{"formula": "Ni2Al3", "sg": "P-3m1", "case": "C trapped at a vacancy of Al, the lowest of the inequivalent Al sites", "xc": "r²SCAN+rVV10 on rescaled r²SCAN geometries", "remark": "not checked against measurements", "log10 of the vacancy-to-host-atom ratio at which half of the carbon is trapped at 100 °C": -24.2, "log10 of the vacancy-to-host-atom ratio at which half of the carbon is trapped at 400 °C": -13.6, "log10 of the vacancy-to-host-atom ratio at which half of the carbon is trapped at 800 °C": -8.8}
{"formula": "niobium(III) nitride", "sg": "P6̄m2", "case": "C bound to the Nb vacancy", "xc": "PBEsol on rescaled r²SCAN geometries", "remark": "not checked against measurements", "log10 of the vacancy-to-host-atom ratio at which half of the carbon is trapped at 100 °C": -29.2, "log10 of the vacancy-to-host-atom ratio at which half of the carbon is trapped at 400 °C": -16.3, "log10 of the vacancy-to-host-atom ratio at which half of the carbon is trapped at 800 °C": -10.4}